Computed values

According to CCSD(T)//ωB97X-D3(BJ), the gas-phase ion-pair formation e⁻ + GaFI → GaF⁺ + I⁻ + e⁻ (remark: not checked against measurements) has a thermochemical threshold energy at 0 K of 8.33 eV.
At the ωB97M-V//ωB97X-D3(BJ) level, the gas-phase dissociative ionization e⁻ + SiH3(NiPr2) → SiH3⁺ + NiPr2 + 2 e⁻ (remark: not checked against measurements) shows a thermochemical threshold energy at 0 K of 11.76 eV.
At the PBE0-D3(BJ)//ωB97X-D3(BJ) level, the gas-phase dissociative ionization e⁻ + SiF(NMe2)3 → Si(NMe2)3 + F⁺ + 2 e⁻ (remark: not checked against measurements) shows a thermochemical threshold energy at 0 K of 24.17 eV.
According to CCSD(T)//ωB97X-D3(BJ), the dipolar dissociation (DD) channel e⁻ + Si(O)H(OH) → H⁻ + [SiO(OH)]⁺ + e⁻ (gas phase) (remark: not checked against measurements) has a thermochemical threshold energy at 0 K of 12.13 eV.
According to ωB97M-V//ωB97X-D3(BJ), e + RuBr(CO)4 → Br + Ru(CO)4+ + 2e (dissociative ionization, gas phase) (remark: not checked against measurements; far from the other functionals) has a thermochemical threshold energy at 0 K of 9.56 eV.
At the CCSD(T)//ωB97X-D3(BJ) level, the gas-phase EI fragmentation pathway SiH3(OCH2CF3) + e⁻ → SiH2(OCH2CF3) + H⁺ + 2e⁻ (remark: not checked against measurements) shows a thermochemical threshold energy at 0 K of 17.55 eV.
According to ωB97M-V//ωB97X-D3(BJ), the gas-phase dissociative ionization e⁻ + YH(vinyl)2 → Y(vinyl)2 + H⁺ + 2 e⁻ (remark: not checked against measurements) has a thermochemical threshold energy at 0 K of 16.65 eV.
At the ωB97M-V//ωB97X-D3(BJ) level, the gas-phase dissociative ionization e⁻ + SiH2(AsH3) → SiH2⁺ + AsH3 + 2 e⁻ (remark: not checked against measurements) shows a thermochemical threshold energy at 0 K of 9.76 eV.
At the PBE0-D3(BJ)//ωB97X-D3(BJ) level, the dipolar dissociation (DD) channel e⁻ + SbH2(NCO) → H⁻ + [SbH(NCO)]⁺ + e⁻ (gas phase) (remark: not checked against measurements) shows a thermochemical threshold energy at 0 K of 10.32 eV.
According to ωB97M-V//ωB97X-D3(BJ), the gas-phase dissociative ionization e⁻ + C2HF3 → CF2⁺ + CHF + 2 e⁻ (parent molecule: trifluoroethylene) has a thermochemical threshold energy at 0 K of 15.91 eV.
According to PBE0-D3(BJ)//ωB97X-D3(BJ), the gas-phase dissociative electron attachment e⁻ + Ru(acac)2(CO)2 → Ru(acac)2(CO)⁻ + CO (acac: acetylacetonato) (remark: not checked against measurements) has a thermochemical threshold energy at 0 K of 0.73 eV.
At the PBE0-D3(BJ)//ωB97X-D3(BJ) level, the gas-phase dissociative ionization e⁻ + GaMe2(NH2) → GaMe(NH2)⁺ + CH3 + 2 e⁻ (remark: not checked against measurements) shows a thermochemical threshold energy at 0 K of 9.45 eV.
At the ωB97M-V//ωB97X-D3(BJ) level, e + WF2Cl4 → Cl + WF2Cl3+ + 2e (dissociative ionization, gas phase) (remark: not checked against measurements) shows a thermochemical threshold energy at 0 K of 11.00 eV.
According to PBE0-D3(BJ)//ωB97X-D3(BJ), the gas-phase dissociative ionization e⁻ + SbOCl2 → SbOCl⁺ + Cl + 2 e⁻ (remark: not checked against measurements) has a thermochemical threshold energy at 0 K of 11.74 eV.
At the B2GP-PLYP-D3(BJ)//ωB97X-D3(BJ) level, dissociative electron attachment to gas-phase SiFCl2Br yielding SiFCl2⁻ + Br (remark: not checked against measurements) shows a thermochemical threshold energy at 0 K of 1.26 eV.
According to B2GP-PLYP-D3(BJ)//ωB97X-D3(BJ), the gas-phase dissociative electron attachment e⁻ + In(C5Me5)Me2 → InMe2⁻ + C5Me5 (remark: not checked against measurements) has a thermochemical threshold energy at 0 K of 1.24 eV.